Simulation summary

Lu<sub>2</sub>Cu<sub>2</sub>Ga<sub>3</sub> [#65], (010) surface plane; r²SCAN (remark: on (010), with the saddle 0.09 eV below the gas); r²SCAN barrier height E<sub>b</sub> for dissociative chemisorption of gaseous NH<sub>3</sub> 0.00 eV
γ-tricalcium phosphate, non-spin-polarized; r²SCAN; ΔE<sub>f</sub> -3.1 eV/atom; vs experimental value: Ca3(PO4)2 (phase not stated): formation enthalpy -4137.6 kJ/mol (298 K)
BaCa2Au4 [Immm], (112) surface; r²SCAN; r2SCAN energy change on adsorption of H<sub>2</sub> without dissociation -0.07 eV
Sr<sub>2</sub>Pt<sub>3</sub>CuSi<sub>4</sub> [#115]; r²SCAN; ΔE<sub>f</sub> -0.8 eV/atom
AgCd<sub>2</sub>InSe<sub>4</sub> [#121]; HSE; calculated smallest direct band-gap energy E<sub>g</sub>,dir 1.17 eV; calculated band gap with SOC 1.08 eV
AlGeTe<sub>3</sub> [#162]; r²SCAN+D4; calculated minimum vertical gap of the isolated monolayer minus its band gap 0.10 eV; ionisation energy of a free-standing layer 5.53 eV; vacuum level difference across the freestanding monolayer 0.00 eV; calculated bulk-to-monolayer band-gap widening 0.21 eV; net sheet magnetisation of a free-standing layer 0 μB per nm²
Co<sub>7</sub>NiSi<sub>16</sub> [#225]; r²SCAN; ΔE<sub>f</sub> -0.4 eV/atom
Mg<sub>16</sub>Sn<sub>16</sub>As<sub>15</sub>P<sub>16</sub>N [#5]; HSEsol; calculated band gap 1.5 eV